First-principles data

Q: What does PET-OMat-S (machine-learned potential) give for the (010) surface of Pt2Mo-type VNi2 in Immm (5.3 Å film)?
A: The surface energy is 2.8 J/m².

Q: What does DFT-PBEsol give for In3Ga5N8 in P3m1?
A: The calculated gap between filled and empty levels is 0.176 eV and the calculated widest gap near the Fermi level is 0.237 eV.

Task: estimate the SevenNet-l3i5+D3(BJ) (machine-learned potential) result for a two-dimensional (2D) nanosheet of Zn$_{2}$PI in R3m (3-layer-thick film).
Answer: cleavage energy 0.4 J/m²

Q: What does PET-MAD-S 1.6 (machine-learned potential) give for the (001) orthorhombic RhGe surface (6.5-Å-thick slab)?
A: The surface energy is 1.6 J/m².

Task: estimate the DFT-PBEsol result for P$_{\mathrm{S}}$ (4-fold site) in AgTaS$_{3}$ in Cmcm (substituted fraction x = 1/18).
Answer: density of states within about 0.4 eV of the Fermi level 0.150 states/eV per atom

Task: estimate the PET-OMat-S (machine-learned potential) result for PtPd$_{3}$Ni$_{2}$Si$_{3}$ in Amm2.
Answer: lowest optical phonon at the zone centre (negative if imaginary) 87.03 cm⁻¹

Task: estimate the DFT-PBE result for the (10-10) Mg$_{5}$Ge surface in R32 (7.8-Å-thick slab).
Answer: mean distance to the nearest neighbour 2.833 Å, distance between the film's outermost nuclei 6.902 Å and shortest distance between two atoms 2.737 Å

Q: What does DFT-PBEsol give for Pb$_{\mathrm{Na}}$ in NaCoCl$_{3}$ in Cmcm (substituted fraction x = 1/6)?
A: The lattice constant a is 3.611 Å, the lattice constant c is 8.960 Å, the mean distance from the doped site to its 8 nearest neighbours is 2.944 Å and the change in volume per atom is 1.300 %.

Task: estimate the DFT-PBE result for Fe$_{2}$RuPb in Fm-3m.
Answer: magnetic moment 1.4 μB per atom

Q: What does PBE+D3(BJ) give for Zn$_{\mathrm{Ga}}$ (site 2 of 3) in InGa$_{3}$Se$_{4}$ in P3m1 (substituted fraction x = 1/12) (remark: doubtful)?
A: The net spin moment of the cell is 0.185 μB and the largest spin moment on one atom is 0.011 μB.

Q: What does vdW-DF-cx give for the (11-20) HfZrN$_{2}$ surface in P-6m2 (4.7-Å-thick slab) (remark: doubtful: it includes the strain energy of another functional's geometry)?
A: The surface energy is 3.1 J/m².

Task: estimate the WC result for Bi$_{\mathrm{Ge}}$ (6-fold site) in ZrSi2-type HfGe$_{2}$ (25% Bi-doped).
Answer: density of states within about 0.4 eV of the Fermi level 0.459 states/eV per atom